Simulation summary

We ran PET-MAD-S 1.6 (machine-learned potential) on IrB(010) (Pnma) (7.7 Å thick film) and found that its surface energy is 2.47 J/m2. When a tantalum atom occupying a zirconium lattice site (Ta_{Zr}) (4-fold site) in Zr4GaC2 (Cmcm) (site fraction 1/24) is calculated with PBEsol, the substitution energy is 0.86 eV. When ordered K0.5Na0.5C (Pnma) is calculated with LDA (remark: doubtful), the electron effective mass is 1.31 m_e. We ran PBEsol on Rb4Hg2O(010) (C2/m) (10.6 Å thick film) and found that its surface energy is 0.19 J/m2.